Simulation summary

ZrO2:La (Pca2₁, 6.25% cation-site substitution, 1.56% of O sites vacant for charge balance), (001) film at -3% biaxial strain, one quasi-random Zr30La2O63 cell, single domain, axis 1 the long one and 3 along the polarization as counted from fluorite; r²SCAN+rVV10 (remark: not checked against measurements); elastic constant C11: 406 GPa; elastic constant C22: 342 GPa; elastic constant C33: 381 GPa; elastic constant C23: 150 GPa; elastic constant C13: 145 GPa; elastic constant C12: 186 GPa
ZrO2:(Ca,Ta) in the polar Pca2₁ phase, on 3.12% and 6.25% of cation sites respectively, stress-free, one quasi-random Zr29Ta2CaO64 cell, single domain, axis 1 the long one and 3 along the polarization as counted from fluorite; HSE (remark: not checked against measurements); elastic constant C11: 337 GPa; elastic constant C22: 393 GPa; elastic constant C33: 386 GPa; elastic constant C23: 127 GPa; elastic constant C13: 96 GPa; elastic constant C12: 129 GPa
ZrO2:Mg (Pca2₁, 6.25% cation-site substitution, 3.12% of O sites vacant for charge balance), stress-free, one quasi-random Zr30Mg2O62 cell, single domain, axis 1 the long one and 3 along the polarization as counted from fluorite; GGA-PBEsol (remark: not checked against measurements); elastic constant C11: 315 GPa; elastic constant C22: 361 GPa; elastic constant C33: 365 GPa; elastic constant C23: 126 GPa; elastic constant C13: 99 GPa; elastic constant C12: 132 GPa
Hf0.5Zr0.5O2:Ba (Pca2₁, 3.12% cation-site substitution, 1.56% of O sites vacant for charge balance), stress-free, one quasi-random Zr16Hf15BaO63 cell, single domain, axis 1 the long one and 3 along the polarization as counted from fluorite; DFT-LDA (remark: not checked against measurements); elastic constant C11: 393 GPa; elastic constant C22: 366 GPa; elastic constant C33: 363 GPa; elastic constant C23: 123 GPa; elastic constant C13: 125 GPa; elastic constant C12: 155 GPa